Simulation summary

Cu4ZnCdGe2S2Se6 (space group Cm), 3 GPa / GGA-PBEsol (remark: doubtful: the gap is so narrow that the bands may be crossed or inverted) / calculated band gap 0.03 eV
GaTaO4 (space group Imm2) / GGA-PBEsol / static permittivity 40.5
Ti2Fe2Ir2SnAl (space group P-4m2), uniaxial [110] strain of -2% / HISS (remark: doubtful: the cells may be in different spin or electronic states, so their differences needn't come from the stated change) / largest spin moment on one atom 0.929 μB / energy relative to the unstrained cell 1.150 meV/atom / uniaxial stress, positive in tension -7.445 GPa
Sn2Pb2SeTe3 (space group I4/mmm) / GGA-PBEsol / energy of formation -0.34 eV/atom
MnFe7 (space group Im-3m) / r²SCAN (remark: doubtful) / energy of formation 0.06 eV/atom
1T-NbS2 (space group P-3m1) / GGA-PBEsol / density of states within about 0.2 eV of the Fermi level 0.613 states/eV per atom / mean Fermi velocity 4.397 10⁵ m/s
Sn3ZrS3Se5 (space group P3m1) / r2SCAN+rVV10 / energy of formation -0.78 eV/atom
BaV4O9 (space group Pmmn) / r²SCAN / density 4.808 g/cm³ / mean distance to the nearest neighbour 1.881 Å / lattice constant a 3.759 Å / lattice constant b 14.32 Å / lattice constant c 6.224 Å / mean distance from the V site to its 6 nearest neighbours 1.940 Å